{"formula": "monoclinic Al2SSe2", "sg": "Cc", "case": "+1% biaxial strain in the (010) plane", "xc": "r2SCAN", "static εr": 8}
{"formula": "orthorhombic PbSiO4", "sg": "P222_1", "xc": "DD-PBE0", "calculated bandgap energy [eV]": 4.5}
{"formula": "K4InI5", "sg": "I4/m", "xc": "r2SCAN", "cell volume per atom [Å^3/atom]": 44}
{"formula": "TaNi2Al3", "sg": "P4/mmm", "xc": "PET-OMat-S (machine-learned potential)", "bulk elastic modulus [GPa]": 159}